{"compound": "MnCo2NiAl4", "space_group": "Cmmm", "system": "Cmmm order with 71% unlike pairs", "method": "DFT (PBEsol)", "enthalpy of formation [eV per atom]": -0.50}